We ran DFT-HSE06 on HfPdZn4 in P4/mmm and found that its electronic DOS in a window of about ±0.2 eV centered on the Fermi energy is 0.392 states/eV per atom.
When a neutral gallium-on-indium antisite (GaIn) in tetragonal ordered Ni$_{3}$In$_{0.5}$Ga$_{0.5}$ in P4/mmm (periodic cell with 32 atoms) is calculated with DFT-r2SCAN, the electronic DOS in a window of about ±0.4 eV centered on the Fermi energy is 0.702 states/eV per atom, the spin polarisation near the Fermi level is -51.20 %, the M$_{tot}$ per cell is 7.487 Bohr magnetons and the maximum atom-resolved spin moment is 0.445 Bohr magnetons.
We ran DFT-r2SCAN on rhombohedral intermetallic CsK$_{4}$CuBi$_{2}$ in R$\bar{3}$m and found that its ΔH$_{f}$ is -0.43 eV per atom.
When orthorhombic ordered In$_{0.25}$Ga$_{0.75}$As in Amm2 is calculated with DFT-HSE06, the ΔH$_{f}$ is -0.34 eV per atom.
We ran DFT-PBEsol on cubic intermetallic TiNbMo$_{2}$ (110) in Fm$\bar{3}$m (d$_{slab}$ = 8.9 Å) and found that its surface energy is 2.54 J m-2.
We ran HISS on orthorhombic gadolinium telluride Gd$_{2}$Te$_{3}$ (001) in Pnma (d$_{slab}$ = 11.6 Å) and found that its maximum atom-resolved spin moment is 7.082 Bohr magnetons.
When a neutral vacancy on the cobalt sublattice (VCo) in tetragonal intermetallic HfCoAl$_{5}$ in P4/mmm (periodic cell with 28 atoms) is calculated with vdW-DF-cx, the electronic DOS in a window of about ±0.4 eV centered on the Fermi energy is 0.372 states/eV per atom.
We ran PET-OMAD-S+D3(BJ) (machine-learned potential) on an antimony atom occupying a germanium lattice site (SbGe) (site 3 of 5) in trigonal ordered Sn$_{0.375}$Ge$_{0.3125}$Si$_{0.3125}$ in P3m1 (on 1 of 15 sublattice sites) and found that its substitution energy is 0.41 eV.
We ran DFT-HSE06 on orthorhombic ordered MgZn$_{1.5}$Cd$_{0.5}$Hf in Fmmm (remark: doubtful: it includes the strain energy of another functional's geometry) and found that its ΔH$_{f}$ is -0.10 eV per atom.
We ran SevenNet-0 (machine-learned potential) on tetragonal intermetallic V$_{3}$Mn$_{2}$Co in P4/mmm and found that its incompressibility is 206 GPa.
We ran DFT-HSE06 on a neutral vacancy on the oxygen sublattice (VO) (site 8 of 8) in monoclinic ordered Sr$_{0.25}$Ca$_{0.75}$SnO$_{3}$ in Pm (periodic cell with 40 atoms) and found that its displacement d$_{max}$ of the most displaced host atom is 0.220 Å.
When a niobium atom occupying a titanium lattice site (Nb$_{Ti}$) (site 2 of 2) in tetragonal zirconium titanium vanadium carbide Zr$_{2}$Ti$_{3}$VC$_{6}$ in P4/mmm (on 1 of 12 sublattice sites) is calculated with DFT-r2SCAN, the substitution energy is 0.17 eV.
When tetragonal intermetallic Ca$_{3}$La$_{4}$ (101) in I4/mmm (d$_{slab}$ = 7.4 Å) is calculated with DFT-r2SCAN, the mean NN distance is 3.567 Å, the extent of the slab's atomic coordinates along the surface normal is 6.338 Å and the shortest interatomic distance d$_{min}$ is 3.267 Å.
We ran DFT-r2SCAN on tetragonal lanthanum uranium arsenide LaUAs$_{2}$ in P4/mmm and found that its electronic DOS in a window of about ±0.4 eV centered on the Fermi energy is 0.825 states/eV per atom and its spin polarisation near the Fermi level is 78.25 %.
We ran DFT-r2SCAN on orthorhombic GaAsO$_{4}$ (110) in C222$_{1}$ (d$_{slab}$ = 10.0 Å) and found that its mean NN distance is 1.714 Å and its extent of the slab's atomic coordinates along the surface normal is 7.167 Å.
We ran BEEF-vdW on tetragonal intermetallic Mn$_{2}$FePdNi$_{2}$ in P4mm (remark: doubtful: it includes the strain energy of another functional's geometry) and found that its ΔH$_{f}$ is -0.06 eV per atom.